tetragonal Mg2GdAg (I4/mmm, no. 139), at 4.5 GPa
functional: PBEsol+U
calculated bandgap: 0.00 eV

Ag3Cl5 (C2/m), +3% uniaxial strain along [010]
functional: hybrid DFT (HSE06)
calculated bandgap: 0.00 eV

C8H6Te2 (P21/c)
functional: PBE0
calculated bandgap: 3.35 eV

trigonal ordered HfSe0.5S0.5 (P-3m1, no. 164), on the lattice of Ti2SeS
functional: DFT (PBEsol)
calculated bandgap: 0.00 eV